DFT results

formula & system & method & backward pull on the SiBr unit 9.09 fs into the trajectory [eV/Å] & backward pull on the SiBr unit 18.56 fs into the trajectory [eV/Å] & backward pull on the SiBr unit 28.31 fs into the trajectory [eV/Å] & backward pull on the SiBr unit 38.43 fs into the trajectory [eV/Å] & backward pull on the SiBr unit 50.73 fs into the trajectory [eV/Å] & backward pull on the SiBr unit 61.79 fs into the trajectory [eV/Å] \\
\hline
hydrogen-terminated silicon (111) surface (one H per topmost atom) after replacing 0.9 hydrogen atoms per square nanometer with bromine & recoil ejection of SiBr from the surface, 18.78 eV of recoil energy imparted along the outward normal to the entire SiBr moiety, attached via 3 Si–Si bonds with its Si lying 2.26 Å beneath the topmost atom, 1.15 nm² simulation cell, 0 K, single run & r2SCAN molecular dynamics & 3.33 & 4.77 & 3.96 & 2.55 & 2.06 & 2.02 \\